| crystal | case | method | remark | result |
|---|---|---|---|---|
| RhO(OH)2⁺ → RhO(OH)⁺ + OH (gas phase) | - | ωB97M-V//ωB97X-D3(BJ) | not checked against measurements; a ground state's spin is unsure | fragmentation energy at 0 K 2.11 eV |
| gas-phase dissociative electron attachment e⁻ + NtBu → (CH3)2CN⁻ + CH3 | parent molecule: tert-butylnitrene | CCSD(T)//ωB97X-D3(BJ) | not checked against measurements | thermochemical onset at 0 K 0.22 eV |